DFT results

La2CuAlO6 (space group R32), (10-11) surface by r²SCAN (remark: may be polar) → surface energy per unit area 1.6 J m-2
Fr$_2$Nd$_2$MgCdPo$_6$(001) slab (space group P2$_1$/m) by r²SCAN+rVV10 → surface energy per unit area 0.4 J m-2
ScNi$_2$Pd$_4$(001) slab (space group Cmmm) by r²SCAN → surface energy per unit area 1.8 J m-2
BiInSe$_2$(10$\bar{1}$7) slab (space group R$\bar{3}$m) by r²SCAN+rVV10 → surface energy per unit area 0.4 J m-2
ZrTi3Mn4Fe4 (space group P-4m2), (201) surface by r²SCAN → surface energy per unit area 2.4 J m-2
NbTc$_2$(116) slab (space group I4/mmm) by r²SCAN → surface energy per unit area 2.8 J m-2
LuCuO$_3$(111) slab (space group Pna2$_1$) by r²SCAN+U (remark: may be polar) → surface energy per unit area 1.2 J m-2
Ba$_2$LaNb$_5$O$_{15}$(210) slab (space group P4/mbm) by r²SCAN → surface energy per unit area 1.2 J m-2
Tc2Al (space group I4/mmm), (105) surface by r²SCAN → surface energy per unit area 3.0 J m-2
InSn$_3$Sb(310) slab (space group C2/m) by r²SCAN+rVV10 (remark: perhaps lowered by a distortion) → surface energy per unit area 0.7 J m-2
CuAlSeS(210) slab (space group Pna2$_1$) by r²SCAN → surface energy per unit area 0.5 J m-2
W3Si4 (space group I4/mmm), (110) surface by r²SCAN → surface energy per unit area 2.4 J m-2
CdZnS$_2$(100) slab (space group Pmn2$_1$) by r²SCAN → surface energy per unit area 0.5 J m-2
MnFe8 (space group I4/mmm), (332) surface by r²SCAN → surface energy per unit area 2.5 J m-2
MgZrN$_2$(105) slab (space group I4$_1$/amd) by r²SCAN → surface energy per unit area 1.6 J m-2
NaLiHgO$_2$(111) slab (space group Cccm) by r²SCAN → surface energy per unit area 0.3 J m-2